[PBEsol] Ga2BP3 [#36], +1.5% axial strain in the [010] direction (remark: doubtful): total (electronic + ionic) dielectric constant = 12
[PBEsol] Au2AgCsSe2 [#12]: total (electronic + ionic) dielectric constant = 9
[r²SCAN] MgB2C2 [Pnnm]: total (electronic + ionic) dielectric constant = 12
[PBEsol] MgV2O6 [C2/m], -1.2% uniaxial strain along [100] (remark: doubtful: a label or description may not fit the structure that was computed): total (electronic + ionic) dielectric constant = 12
[PBEsol] CaBa3Te4 [#65]: total (electronic + ionic) dielectric constant = 14
[PBEsol] HgAgPO4 [#7] (remark: doubtful): total (electronic + ionic) dielectric constant = 11
[PBEsol] Mg5CaSe6 [#12], under 8 GPa pressure: total (electronic + ionic) dielectric constant = 13
[r2SCAN+D4] RbKH2Cl4 [I422]: total (electronic + ionic) dielectric constant = 8
[r²SCAN] BiTaBaO6 [#149]: total (electronic + ionic) dielectric constant = 15
[r2SCAN+D3(BJ)-ATM] Fr2AgBiCl6 [Fm-3m]: total (electronic + ionic) dielectric constant = 10
[r²SCAN] wurtzite BeO [P63mc]: total (electronic + ionic) dielectric constant = 7; vs experiment: static permittivity = 6.6 (at 10 GHz)
[PBEsol] 10H-SiC [#156], under 16 GPa pressure: total (electronic + ionic) dielectric constant = 10; vs experiment: SiC (phase not stated) at ambient pressure: static permittivity = 9.66 (single crystal, 300 K)
[PBEsol] InS [#58], under biaxial strain of -0.5% in the (001) plane: total (electronic + ionic) dielectric constant = 19
[r²SCAN] Li2O [#225]: total (electronic + ionic) dielectric constant = 7; vs experiment: static permittivity = 8.8 (polycrystal, 298 K)
[PBEsol] La2GeMoO8 [#82], under biaxial strain of +2.4% in the (001) plane: total (electronic + ionic) dielectric constant = 18
[r2SCAN+D3(BJ)] MgK2H3F [#71], under biaxial strain of +2% in the (001) plane: total (electronic + ionic) dielectric constant = 7